crystal, symmetry, method, result
CaYAgTe₃, #11, r2SCAN+rVV10, elastic tensor component C46 0.7 GPa
Bi6MgO4(PO4)4, P-1, r²SCAN, elastic tensor component C24 -4.4 GPa; elastic tensor component C25 -2.0 GPa; elastic tensor component C26 -5.9 GPa; elastic tensor component C34 2.5 GPa; elastic tensor component C35 -0.7 GPa; elastic tensor component C36 9.9 GPa
Sn₄SbTeSe₂, #10, r2SCAN+rVV10, elastic tensor component C44 36.7 GPa; elastic tensor component C55 34.1 GPa; elastic tensor component C66 26.2 GPa; elastic tensor component C15 -15.0 GPa; elastic tensor component C25 13.6 GPa; elastic tensor component C35 -0.8 GPa
LaCu₄As₂, #136, r²SCAN, elastic tensor component C11 128 GPa; elastic tensor component C12 111 GPa; elastic tensor component C13 70.7 GPa; elastic tensor component C33 179 GPa; elastic tensor component C44 34.2 GPa; elastic tensor component C66 55.8 GPa
ScTaB3, Cmcm, r²SCAN, elastic tensor component C44 231 GPa; elastic tensor component C55 249 GPa; elastic tensor component C66 225 GPa
C₁₀H₁₇Br₂N₃, #4, r2SCAN+rVV10, elastic tensor component C46 -0.2 GPa
Co₈Pt₃, #12, r²SCAN, elastic tensor component C46 -9.5 GPa
BaSrFeO₄, #63, r2SCAN+U, elastic tensor component C44 48.7 GPa; elastic tensor component C55 56.9 GPa; elastic tensor component C66 48.3 GPa
CrMnCoSi, #216, r²SCAN, elastic tensor component C11 252 GPa; elastic tensor component C12 121 GPa; elastic tensor component C44 144 GPa
BiMnSn₂Se₅, #36, r2SCAN+rVV10, elastic tensor component C44 6.2 GPa; elastic tensor component C55 15.0 GPa; elastic tensor component C66 7.3 GPa
KNa₂BO₃, #59, r²SCAN, elastic tensor component C44 13.4 GPa; elastic tensor component C55 15.3 GPa; elastic tensor component C66 7.6 GPa
AgCd₂InS₄, #8, r2SCAN+rVV10, elastic tensor component C46 -0.5 GPa
ErCu3O2(SeO3)2Cl, Pmmn, r²SCAN, elastic tensor component C11 154 GPa; elastic tensor component C12 78.0 GPa; elastic tensor component C13 74.6 GPa; elastic tensor component C22 164 GPa; elastic tensor component C23 61.6 GPa; elastic tensor component C33 136 GPa
YbMnSi, #62, r²SCAN, elastic tensor component C11 147 GPa; elastic tensor component C12 29.8 GPa; elastic tensor component C13 35.7 GPa; elastic tensor component C22 133 GPa; elastic tensor component C23 52.3 GPa; elastic tensor component C33 97.9 GPa
Y₂FeAl₄Ge₂, #139, r²SCAN, elastic tensor component C11 180 GPa; elastic tensor component C12 53.5 GPa; elastic tensor component C13 41.6 GPa; elastic tensor component C33 196 GPa; elastic tensor component C44 58.2 GPa; elastic tensor component C66 71.7 GPa
CeCuSe₂, #14, r²SCAN, elastic tensor component C44 37.4 GPa; elastic tensor component C55 30.4 GPa; elastic tensor component C66 41.1 GPa; elastic tensor component C15 3.9 GPa; elastic tensor component C25 -2.6 GPa; elastic tensor component C35 -0.8 GPa
Sr₂ZrPd₃As₄, #115, r²SCAN, elastic tensor component C11 130 GPa; elastic tensor component C12 55.2 GPa; elastic tensor component C13 69.3 GPa; elastic tensor component C33 128 GPa; elastic tensor component C44 29.7 GPa; elastic tensor component C66 28.9 GPa
Nb₂RhPt₆, #12, r²SCAN, elastic tensor component C44 142 GPa; elastic tensor component C55 119 GPa; elastic tensor component C66 137 GPa; elastic tensor component C15 -3.0 GPa; elastic tensor component C25 4.9 GPa; elastic tensor component C35 3.2 GPa
Ba2MgRh4Sn3, P-4m2, r²SCAN, elastic tensor component C11 126 GPa; elastic tensor component C12 57.3 GPa; elastic tensor component C13 72.7 GPa; elastic tensor component C33 113 GPa; elastic tensor component C44 33.8 GPa; elastic tensor component C66 36.7 GPa
RuO(PO₄), #15, r²SCAN, elastic tensor component C44 49.6 GPa; elastic tensor component C55 145 GPa; elastic tensor component C66 58.5 GPa; elastic tensor component C15 62.7 GPa; elastic tensor component C25 -4.4 GPa; elastic tensor component C35 -57.4 GPa
C7H9ClN4O4S, P-1, r2SCAN+rVV10, elastic tensor component C11 17.1 GPa; elastic tensor component C12 12.1 GPa; elastic tensor component C13 14.0 GPa; elastic tensor component C22 44.7 GPa; elastic tensor component C23 18.1 GPa; elastic tensor component C33 25.4 GPa
C₆H₁₅ClN₂S, #2, r2SCAN+rVV10, elastic tensor component C11 22.5 GPa; elastic tensor component C12 13.2 GPa; elastic tensor component C13 9.4 GPa; elastic tensor component C22 21.9 GPa; elastic tensor component C23 4.6 GPa; elastic tensor component C33 28.5 GPa
Ca2RhCuGa, Imm2, r²SCAN, elastic tensor component C44 23.7 GPa; elastic tensor component C55 43.4 GPa; elastic tensor component C66 23.4 GPa
Y₂Te₅O₁₃, #2, r2SCAN+rVV10, elastic tensor component C24 4.9 GPa; elastic tensor component C25 -0.7 GPa; elastic tensor component C26 -7.2 GPa; elastic tensor component C34 -5.1 GPa; elastic tensor component C35 8.2 GPa; elastic tensor component C36 3.6 GPa
TlScSe2, R-3m, r2SCAN+rVV10, elastic tensor component C11 90.9 GPa; elastic tensor component C12 26.0 GPa; elastic tensor component C13 32.6 GPa; elastic tensor component C33 93.7 GPa; elastic tensor component C44 32.4 GPa; elastic tensor component C14 12.4 GPa
Mg₂GeSiN₄, #31, r²SCAN, elastic tensor component C44 109 GPa; elastic tensor component C55 81.1 GPa; elastic tensor component C66 52.2 GPa
SrPt₂O₄, #88, r²SCAN, elastic tensor component C16 21.8 GPa
PbB₂O₃F₂, #157, r²SCAN, elastic tensor component C11 239 GPa; elastic tensor component C12 57.3 GPa; elastic tensor component C13 20.8 GPa; elastic tensor component C33 86.7 GPa; elastic tensor component C44 38.6 GPa; elastic tensor component C15 7.2 GPa
Sr3Cr2O8, C2, r2SCAN+U, elastic tensor component C11 123 GPa; elastic tensor component C12 56.5 GPa; elastic tensor component C13 64.9 GPa; elastic tensor component C22 125 GPa; elastic tensor component C23 64.5 GPa; elastic tensor component C33 204 GPa
La₃PtIn₁₁, #123, r²SCAN, elastic tensor component C11 110 GPa; elastic tensor component C12 36.2 GPa; elastic tensor component C13 39.7 GPa; elastic tensor component C33 105 GPa; elastic tensor component C44 31.6 GPa; elastic tensor component C66 33.2 GPa
HfZrCu₂Ge₄, #99, r²SCAN, elastic tensor component C11 221 GPa; elastic tensor component C12 85.6 GPa; elastic tensor component C13 90.6 GPa; elastic tensor component C33 185 GPa; elastic tensor component C44 93.6 GPa; elastic tensor component C66 96.6 GPa
Cs₃MnF₇, #127, r2SCAN+U, elastic tensor component C11 31.0 GPa; elastic tensor component C12 23.5 GPa; elastic tensor component C13 20.8 GPa; elastic tensor component C33 51.2 GPa; elastic tensor component C44 16.4 GPa; elastic tensor component C66 15.2 GPa